[MS0] Ag3SiF7 (Cm): calculated bandgap energy = 1.33 eV
[PET-OMat-S (machine-learned potential)] CGeSi₄ (Cm): K_0 = 105 GPa